Computed values

monoclinic Mo₄As₅P in Cm, No. 8; PET-OMat-S (machine-learned potential); transverse elastic wave velocity in the polycrystal: 3.181 km/s; Debye temperature Θ_D from the average sound velocity: 407.2 K